Calculated properties

Calculations on a (11-20)-oriented surface of At1 Co1 O6 Ra1 (No. 149) (10.4 Å film) with HSE06 yield an electron affinity of 4.72 eV.

Calculations on a (110)-oriented surface of Ge1 I3 In1 (No. 63) (12.4 Å film) with HSE06 (remark: doubtful: the cells may differ in a second way, such as a distortion that only some of them made, so their differences needn't come from the stated change) yield an electron affinity of 3.60 eV.

Calculations on a chlorine atom occupying a selenium lattice site (Cl_Se) in a sheet of Se2 Te1 (1 in 24) with PBEsol (remark: doubtful) yield an electron affinity of 4.92 eV.

Calculations on a (110)-oriented surface of As1 Ga1 O4 (No. 20) (10.0 Å film) with LDA yield an electron affinity of 5.29 eV.

With HSE06, we obtain for the (010) surface of In4GaPAs4 (Cm) (8.4 Å film) an electron affinity of 3.76 eV.

Calculations on a (11-20)-oriented surface of Cd2 S2 Se1 Sn1 (No. 156) (4.0 Å film) with HISS yield an electron affinity of 3.11 eV.

Calculations on the (010) surface of YScO4 (Cm) (8.9 Å film) with vdW-DF3-opt1 yield an electron affinity of 1.84 eV.

With sX-LDA, we obtain for a nanosheet of Bi1 Br1 Se1 (No. 156) (2 layers) (remark: doubtful) an electron affinity of 4.82 eV.

Calculations on a (11-20)-oriented surface of Ag2 Bi1 P1 Sr2 (No. 156) (4.6 Å film) with PBEsol yield an electron affinity of 2.66 eV.

Calculations on the (110) surface of Rb2TeO2F4 (C2/m) (20.7 Å film) with HISS yield an electron affinity of 1.48 eV.

Calculations on a (001)-oriented surface of alpha-Mg2C3 (3.7 Å film) with MS-PBEl yield an electron affinity of 1.93 eV.

With LAK, we obtain for a (001)-oriented surface of ordered Si0.5Sn0.5 (No. 95) (8.9 Å film, hydrogen-capped) an electron affinity of 3.40 eV.

Calculations on the (100) surface of Bi2Se2Te (Immm) (12.7 Å film) with r2SCAN yield an electron affinity of 4.24 eV.

Calculations on a (010)-oriented surface of Pb1 Sn5 Te6 (No. 12) (13.4 Å film) with r2SCAN yield an electron affinity of 4.04 eV.

With r2SCAN+rVV10, we obtain for a (100)-oriented surface of Mg1 Pb1 S2 (No. 12) (5.6 Å film) an electron affinity of 2.77 eV.

Calculations on a (11-20)-oriented surface of H2 Hf1 Te1 (No. 160) (7.1 Å film) with r2SCAN yield an electron affinity of 3.83 eV.